Formula; Space group; System; Theory; Remark; Result; experimental value
rock-salt SY; -; -; DFT-LDA; -; "density of states within about 0.2 eV of the Fermi level 0.417 states/eV per atom; mean Fermi velocity 9.457 10⁵ m/s"; -
D022 Al3V; -; ε_[110] = -0.8%, uniaxial; DFT (PBE); -; lowest optical phonon at the zone centre (negative if imaginary) 215.6 cm⁻¹; -
AgMgPdSn; F-43m; on the lattice of LiMgPdSn; DFT (PBEsol); -; "mean distance to the nearest neighbour 2.783 Å; mean distance from the Ag site to its 8 nearest neighbours 2.783 Å"; -
ScAg2Al; Fm-3m; -; DFT (PBEsol); -; bulk modulus 107 GPa; -
B2 AlCo; Pm-3m, no. 221; at p = 9 GPa; DFT (PBEsol); -; calculated band gap 0.00 eV; AlCo (Pm-3m) at ambient pressure: band gap 0 eV (metallic, no gap)
AlSb; Pmmn, no. 59; -; r2SCAN meta-GGA; doubtful: it relaxed to a cell whose proportions differ from the given one's by over 8%; "density of states within about 0.2 eV of the Fermi level 0.375 states/eV per atom; mean Fermi velocity 9.304 10⁵ m/s; Drude plasma energy (mean over directions) 6.408 eV; resistivity times mean free path, ρλ (mean over directions) 12.94 10⁻¹⁶ Ω m²"; -
Ag2Pt; P-3m1, no. 164; with the lattice vectors of PtCu2; DFT (PBEsol); -; "resistivity times mean free path, ρλ (in the basal plane) 7.028 10⁻¹⁶ Ω m²; resistivity times mean free path, ρλ (along c) 10.53 10⁻¹⁶ Ω m²"; -
WNb; Pm-3m; on the lattice of WMo; r2SCAN meta-GGA; -; "density of states within about 0.2 eV of the Fermi level 0.518 states/eV per atom; mean Fermi velocity 9.102 10⁵ m/s"; -